Simulation summary

crystal  system  theory  remark  result
α-cristobalite SiO2(101) surface with 4.9 single silanol groups per nm²  Cl atom (in Cl3H2NW; bonded to W; one of 3 alike) of the adsorbed product of the step O-WCl4* + NH3 → O-WCl3(NH2)* + HCl (earlier: WCl5 binds at O-H and loses Cl as HCl), areal coverage of 0.61 per square nanometer  r2SCAN on r2SCAN+rVV10 geometries  the product may have lower forms  Bader effective charge of chlorine in the ground state -0.52 e; final-state partial charge on Cl from Bader analysis, including the charge of the core hole 0.10 e; core-hole-induced increase in the adsorbate's Bader electron count (overestimates CT) 0.19; range of initial-state Cl 2p3/2 core-level shifts among like atoms (max − min) 0.34 eV
a single Ru adatom on Au(111) under 1.5% of biaxial compression  -  r2SCAN+rVV10  -  shortest distance to an Au atom at the transition state of the lowest-barrier hop 2.59 angstrom; saddle-point height over the outermost atom of the clean surface, lowest-energy hopping path 1.91 angstrom; q_Bader at the saddle point of the easiest hop 0.45 e; absolute Hirshfeld spin moment of the adatom at the saddle point of the easiest hop 2.83 μB
aqueous cleavage of the Ge-Ge bond of GeH(GeH3)2-GeH3 (a cluster model of germanium) by HF with H3O⁺  dissociative pathway, +3 explicit H2O, 1 M etchant preassociated  LC-ωPBE-D3(BJ)/SMD//B3LYP-D4  this method missed its lab check; a structure keeps a stray imaginary mode  Gibbs free energy of association of the separated reactants into the reactant complex at 25 °C 26.2 kJ mol⁻¹
6L WS2 with layer sequence AbA–BcB–AbA–CaC–BcB–CaC (bottom to top)  sites labeled bottom to top, uppercase for anions and lowercase for cations  rev-vdW-DF2  not checked against measurements  interlayer gap d between layers 1 and 2 from the bottom, measured between facing atomic planes 3.051 angstrom; interlayer gap d between layers 2 and 3 from the bottom, measured between facing atomic planes 3.051 angstrom; interlayer gap d between layers 3 and 4 from the bottom, measured between facing atomic planes 3.051 angstrom; interlayer gap d between layers 4 and 5 from the bottom, measured between facing atomic planes 3.051 angstrom; interlayer gap d between layers 5 and 6 from the bottom, measured between facing atomic planes 3.052 angstrom